First-principles data

## gas-phase reaction between YCl$_{3}$ and SiCl$_{2}$ yielding the insertion product Y(SiCl$_{3}$)Cl$_{2}$
CCSD(T)//ωB97X-D3(BJ) results
remark: the same calculation in ωB97M-V missed its lab check on transition metals' reaction enthalpies; a species has a lower isomer; the bond is only partly broken in the product
enthalpy change from reactants to products at 298 K: -83.0 kJ mol⁻¹

## the gas-phase oxidative addition IrH(PF3)3 + NH3 → IrH2(NH2)(PF3)3
PBE0-D3(BJ)//ωB97X-D3(BJ) results
remark: the same calculation in ωB97M-V missed its lab check on transition metals' reaction enthalpies; a species has a lower, rearranged form; strong spin-orbit coupling is left out; the path may end in a higher isomer of the product; a species is a high-lying triplet, not what would really form
enthalpy change from reactants to products at 298 K: 219.6 kJ mol⁻¹

## the gas-phase protolysis ScHBr2 + H2 → ScH2Br + HBr
CCSD(T)//ωB97X-D3(BJ) results
remark: the same calculation in ωB97M-V missed its lab check on transition metals' reaction enthalpies
enthalpy change from reactants to products at 298 K: 221.8 kJ mol⁻¹

## formation of RhH(CH3O)Cl(PF3) from RhCl(PF3) and CH3OH by gas-phase oxidative addition
ωB97M-V//ωB97X-D3(BJ) results
remark: this method missed its lab check on transition metals' reaction enthalpies
enthalpy change from reactants to products at 298 K: -26.3 kJ mol⁻¹
free enthalpy of reaction Δ$_{r}$G at 100 °C and 1 bar: 37.2 kJ mol⁻¹
free enthalpy of reaction Δ$_{r}$G at 200 °C and 1 bar: 54.6 kJ mol⁻¹
free enthalpy of reaction Δ$_{r}$G at 300 °C and 1 bar: 71.7 kJ mol⁻¹
free enthalpy of reaction Δ$_{r}$G at 400 °C and 1 bar: 88.8 kJ mol⁻¹